{"formula": "Ba5CaSr3Mg3", "sg": "Cmm2", "xc": "PET-MAD-S 1.6 (machine-learned potential)", "K0 [GPa]": 11}